{"formula": "tsumoite (bismuth monotelluride)", "xc": "r2SCAN+rVV10", "bulk modulus [GPa]": 32}
{"formula": "Cd24Zn7MnO32", "sg": "No. 8", "xc": "r2SCAN", "bulk modulus [GPa]": 115}